First-principles data

- skutterudite IrAs3: r²SCAN density 8.97 g/cm³, energy above competing phases -79 meV/atom, cohesive energy 4.43 eV/atom; vs measured: density = 9.12 g/cm³ (skutterudite)